Calculated properties

sphalerite (ZnS); vdW-DF2; B_0: 59 GPa; vs experiment: bulk modulus = 77 GPa (zincblende, low-temperature limit)
epsilon-TeI4; r2SCAN+D3; atomic volume: 42.8 Å³ per atom